First-principles data

compound & space group & case & functional & remark & formation energy [eV/atom] \\
\hline
SbTh & Fm-3m & - & r²SCAN+rVV10 & - & -1.09 \\
Ta2V0.917Mg0.083O6 & P42/mnm & random alloy & r²SCAN+U & - & -3.05 \\
Ba2MgSi2O7 & C2/c & - & r2SCAN & - & -3.22 \\
CdZnSe2 & I-42d & - & r²SCAN+rVV10 & - & -0.77 \\
N2Ti5 & C2/c & - & r2SCAN & - & -1.22 \\
Ni0.75Nb2.25P & I-4 & random alloy & r2SCAN & - & -0.59 \\
Br8KTaTl2 & P-1 & - & r²SCAN+rVV10 & - & -1.13 \\
Mo2O6Ta & P4_2nm & - & r²SCAN+U & - & -2.48 \\
C3Ga2Zr5 & R-3m & - & r2SCAN & - & -0.88 \\
Sr0.514Pb0.486Te & Fm-3m & substitutionally disordered alloy & r²SCAN+rVV10 & - & -1.27 \\
AuNSr2 & Cmcm & - & r2SCAN & - & -0.75 \\
Cd0.25Zn0.75Te & P6_3mc & substitutionally disordered alloy & r²SCAN+rVV10 & - & -0.52 \\
V0.25Fe0.75 & Im-3m & random alloy & r2SCAN & - & -0.06 \\
Cl6PaTi & C2/m & - & r²SCAN+U+rVV10 & - & -2.05 \\
Ag3AsS4 & Pmn2_1 & - & r2SCAN & - & -0.15 \\
thoreaulite (O6SnTa2) & - & - & r2SCAN & - & -2.74 \\
In0.631Al0.369P & F-43m & random alloy & r²SCAN+rVV10 & - & -0.48 \\
Ba3Ta3.75Nb1.25O15 & P4/mbm & random alloy & r2SCAN & - & -3.23 \\
Fe0.75Ga0.25N & F-43m & substitutionally disordered alloy & r2SCAN & - & -0.22 \\
Cu2Cd0.625Zn0.375GeS4 & Pmn21 & random alloy & r2SCAN & - & -0.53 \\
PtS1.257Se0.743 & P-3m1 & substitutionally disordered alloy & r²SCAN+rVV10 & - & -0.44 \\
Tl3Co2F7 & C2 & - & r²SCAN+U+rVV10 & - & -2.15 \\
GaAs0.255P0.745 & F-43m & substitutionally disordered alloy & r2SCAN & - & -0.50 \\
Ta1.5W0.5B & I4/mcm & substitutionally disordered alloy & r2SCAN & The cell didn't keep the structure that is given, since the atoms of one kind of site moved 0.22 Å together, so its values are those of a distorted form & -0.53 \\